First-principles data

## the reaction Mo(CH2CHCH2)(CO)* → Mo(CO)* + CH2CHCH2* on Mo(321)
RPBE//rev-vdW-DF2 results
ETS − EIS, with the adsorbed reactant as initial state: 0.75 eV

## the reaction AlH2Cl* → AlHCl* + H* on Ru(0001)
optB88-vdW//rev-vdW-DF2 results
remark: the same calculation in rev-vdW-DF2 missed its lab check
ETS − EIS, with the adsorbed reactant as initial state: 0.08 eV
Ea,app (from the gas-phase reactant): -3.36 eV

## elementary step cyclo[C(CHCH)CHCHCHCH]* → cyclo[C(CHCH)CCHCHCH]* + H* on the Rh(211) surface
optB88-vdW//rev-vdW-DF2 results
remark: the same calculation in rev-vdW-DF2 missed its lab check
ETS − EIS, with the adsorbed reactant as initial state: 0.70 eV

## AlClI* → AlCl* + I* on the Al-terminated Al3Ta(110) surface
optB88-vdW//rev-vdW-DF2 results
remark: the same calculation in rev-vdW-DF2 missed its lab check
ETS − EIS, with the adsorbed reactant as initial state: 0.53 eV